Simulation summary

MgCuP [Pnma], Ni on Mg's site by r2SCAN with HSE06 band edges (remark: further charges may be stable) → N<sub>unpaired</sub> (q = 0) 2, N<sub>unpaired</sub> (q = -1) 1
double perovskite Ba<sub>2</sub>CaOsO<sub>6</sub>(100) surface, O-terminated, with 2 Ba beneath by DFT (r2SCAN) → vacuum work function 3.17 eV